First-principles data

orthorhombic Ti<sub>2</sub>VZn [Cmmm] was studied in SG4, where its calculated band gap equals 0.00 eV. Within HSE06, CaP [P-6m2] is found to have a calculated band gap of 1.02 eV.